Calculated properties

Within B2GP-PLYP-D3(BJ)//ωB97X-D3(BJ), the gas-phase dissociative ionization e⁻ + InMe(NCO) → InMe + NCO⁺ + 2 e⁻ (remark: not checked against measurements) is found to have a thermochemical threshold energy at 0 K of 14.41 eV. the gas-phase dissociative ionization e⁻ + MoO2(Me-amd)2 → MoO(Me-amd)2 + O⁺ + 2 e⁻ (Me-amd: N,N'-dimethylacetamidinato) was studied in PBE0-D3(BJ)//ωB97X-D3(BJ) (remark: not checked against measurements), where its thermochemical threshold energy at 0 K equals 18.75 eV. the gas-phase dissociative electron attachment e⁻ + InEt2Cl → InEt2 + Cl⁻ was studied in ωB97M-V//ωB97X-D3(BJ) (remark: not checked against measurements), where its thermochemical threshold energy at 0 K equals 0.80 eV. dissociative electron ionisation of an isolated AsOF$_{3}$ molecule giving neutral AsOF$_{2}$, F⁺ and 2 outgoing electrons was studied in r2SCAN-D4//ωB97X-D3(BJ) (remark: not checked against measurements), where its thermochemical threshold energy at 0 K equals 21.73 eV. the gas-phase ion-pair formation e⁻ + MoCpMe(CO)3 → MoMe(CO)3⁺ + Cp⁻ + e⁻ was studied in PBE0-D3(BJ)//ωB97X-D3(BJ) (remark: not checked against measurements), where its thermochemical threshold energy at 0 K equals 9.65 eV. the gas-phase dissociative ionization e⁻ + Rh(Me-amd)(CO) → Rh(CO) + Me-amd⁺ (rearranged) + 2 e⁻ (Me-amd: N,N'-dimethylacetamidinato) was studied in PBE0-D3(BJ)//ωB97X-D3(BJ) (remark: not checked against measurements), where its thermochemical threshold energy at 0 K equals 11.30 eV. the gas-phase dissociative ionization e⁻ + Mo(MeCp)(CO) → Mo(CO)⁺ + MeCp + 2 e⁻ was studied in B2GP-PLYP-D3(BJ)//ωB97X-D3(BJ) (remark: not checked against measurements; a ground state's spin is unsure; spin-contaminated), where its thermochemical threshold energy at 0 K equals 10.77 eV. Within PBE0-D3(BJ)//ωB97X-D3(BJ), fragmentation of the vapor-phase tetrahydrofuran adduct SiH$_{2}$·THF on electron capture into a neutral hydrogen atom and [SiH·THF]⁻ (a cluster of weakly bound fragments) (thf: tetrahydrofuran) (remark: not checked against measurements) is found to have a thermochemical threshold energy at 0 K of 2.44 eV.